Q: What does optB88-vdW//rev-vdW-DF2 give for splitting of chemisorbed WOI3 into adsorbed WOI2 and an iodine adatom on Si-terminated WSi2(112) with the tetragonal structure (remark: the same calculation in rev-vdW-DF2 missed its lab check; the surface itself rearranges; the top lies below the separated reactants or products)?
A: The activation barrier relative to the adsorbed reactant is -0.01 eV.

Task: estimate the optB88-vdW//rev-vdW-DF2 result for the reaction Al(hfac)(CH3)* → Al(hfac)* + CH3* on Cu(111) (hfac: hexafluoroacetylacetonate) (remark: the same calculation in rev-vdW-DF2 missed its lab check).
Answer: activation barrier relative to the adsorbed reactant 1.06 eV

Task: estimate the rev-vdW-DF2 result for the reaction MoCp(NO)* → Mo(Cp)* + NO* on Mo(110) (remark: this method missed its lab check; only an estimate, as no saddle converged).
Answer: activation barrier relative to the adsorbed reactant 1.00 eV

Task: estimate the rev-vdW-DF2 result for the reaction Ti(NH2)I4* → TiI4* + NH2* on N/Ti-terminated TiN(100) (remark: this method missed its lab check; the top lies below the separated reactants or products).
Answer: activation barrier relative to the adsorbed reactant 1.11 eV